DFT-r2SCAN gives CsKGe2P2 (P3m1) a V/N of 27.0 Å3/atom.
DFT-PBEsol gives PdSiS (Pca21, orthorhombic) a m_h* (harmonic average over directions) of 0.367 mₑ.